Computed values

| compound | symmetry | case | method | result |
|---|---|---|---|---|
| PbZrO3 | Amm2 | +1.6% biaxial strain in the (001) plane | r2SCAN | longest distance from Zr to its first shell of neighbours 2.212 Å; strain normal to the (001) plane -1.435 % |
| Zr3TiN4 | Pmmm | under biaxial strain of -0.8% in the (010) plane | PBE | longest distance from Zr to its first shell of neighbours 2.292 Å; strain normal to the (010) plane 0.370 % |
| HfZr7N8 | C2/m | under biaxial strain of -1.5% in the (001) plane | PBEsol | longest distance from Zr to its first shell of neighbours 2.286 Å; strain normal to the (001) plane 1.280 % |
| HfZr3O8 | P1 | under biaxial strain of -3% in the (001) plane | PBE | longest distance from Zr to its first shell of neighbours 2.327 Å; strain normal to the (001) plane 2.933 % |
| Zr2Ni2ZnGe | Amm2 | - | PBE | longest distance from Zr to its first shell of neighbours 3.346 Å |
| HfZrO4 | Pc | under biaxial strain of -0.8% in the (001) plane | PBEsol | longest distance from Zr to its first shell of neighbours 2.233 Å; strain normal to the (001) plane 0.571 % |
| alpha-ZrNBr | - | - | r2SCAN+D3(BJ) | longest distance from Zr to its first shell of neighbours 2.148 Å |
| ZrTa2Si6 | C222 | under biaxial strain of -1.6% in the (010) plane | r2SCAN | longest distance from Zr to its first shell of neighbours 2.895 Å; strain normal to the (010) plane 0.570 % |
| ZrTiSi2 | Pmn21 | uniaxial strain ε = -2% along [001] | PBEsol | longest distance from Zr to its first shell of neighbours 2.904 Å; mean transverse strain 0.472 % |
| HfZrTi2N4 | Cmmm | under biaxial strain of +3% in the (001) plane | r2SCAN | longest distance from Zr to its first shell of neighbours 2.300 Å; strain normal to the (001) plane -1.784 % |
| Pb2ZrTiO6 | Amm2 | - | LDA | longest distance from Zr to its first shell of neighbours 2.278 Å |
| HfZrTi2O8 | P2 | uniaxial strain ε = +0.5% along [010] | r2SCAN | longest distance from Zr to its first shell of neighbours 2.165 Å |
| CaZrCo4Si4 | C2/m | uniaxial strain ε = -0.75% along [010] | PBEsol | longest distance from Zr to its first shell of neighbours 3.068 Å; mean transverse strain 0.223 % |
| Zr2NTe | Pmm2 | under biaxial strain of +1.5% in the (100) plane | PBE | longest distance from Zr to its first shell of neighbours 2.495 Å; strain normal to the (100) plane -0.484 % |
| ZrTiCu2 | Amm2 | - | PBEsol | longest distance from Zr to its first shell of neighbours 3.174 Å |
| ZrI4 | P2/c | uniaxial strain ε = -1.2% along [100] | PBE+D3(BJ) | longest distance from Zr to its first shell of neighbours 3.029 Å; mean transverse strain 0.339 % |